formula, space group, method, nearest neighbours (H–O) [Å], nearest neighbours (N–H) [Å], nearest neighbours (H–C) [Å], nearest neighbours (C–O) [Å], nearest neighbours (N–Ni) [Å]
C8H20N2NiO6, P21/c, r²SCAN+rVV10, 1.01, 1.02, 1.09, 1.26, 2.06